First-principles data

| formula | space group | theory | remark | energy of mixing from Na2CO3 and Ag2CO3 in the P63/mmc structure [meV/atom] |
|---|---|---|---|---|
| trigonal NaAg₃C₂O₆ | P-3m1, No. 164 | RPBE | doubtful: it includes the strain energy of another functional's geometry | -11.27 |